Q: What does r²SCAN+rVV10 give for SeS [P1]?
A: The electron mass 2° off the ab-plane normal is 0.46 m0, the effective mass of electrons at an angle of 5° to [1−10] is 0.74 m0 and the effective mass of electrons at an angle of 4° to [110] is 1.4 m0.

Task: estimate the r²SCAN+rVV10 result for Ba2MgSnSe5 [Cmc21].
Answer: electron effective mass along a 0.14 m0, me*[001] 0.22 m0 and electron effective mass me* along the b direction 0.51 m0

Q: What does r²SCAN+rVV10 give for Na2CaCuBr5 [Cmc21, orthorhombic]?
A: The me*[001] is 0.31 m0, the electron effective mass along a is 0.31 m0 and the electron effective mass me* along the b direction is 0.34 m0.

Q: What does r2SCAN give for RaScAtO6 [P312, trigonal]?
A: The effective mass of conduction electrons within the a–b plane is 0.63 m0 and the me*[001] is 0.94 m0.